Computed values

In the lab, ZnP2 (β, monoclinic) shows a band gap of 1.6 eV (single crystal, exciton series limit, exciton absorption series). DFT-LDA predicts that ZnP2 [R3m] has a theoretical bandgap of 0.00 eV.
HISS predicts that orthorhombic Ta5CoRu5Pt [No. 44] (strained +6.75% in shear between [010] and [001]) has a theoretical bandgap of 0.00 eV.
rMS-RPBEl predicts that orthorhombic Ag5Al4 [No. 71] (ε_biax = +2.4% in the (010) plane) has a theoretical bandgap of 0.00 eV.
HSE06 hybrid DFT gives Fe5S6 [P-31c] a theoretical bandgap of 0.00 eV.
GGA-PBEsol predicts that tetragonal Pd2CuIn [No. 123] (ε_biax = +2% in the (110) plane) has a theoretical bandgap of 0.00 eV.
DFT-LDA gives tetragonal CrFe5Al2 [No. 139] (uniaxially strained by -2.4% along [001]) a theoretical bandgap of 0.00 eV.
QSGW gives tetragonal ZnBr2 [No. 122] a theoretical bandgap of 6.52 eV.
r²SCANh predicts that monoclinic ordered Cd0.4Hg0.6Se0.4Te0.2S0.4 [No. 6] (at 4.5 GPa) has a theoretical bandgap of 0.67 eV.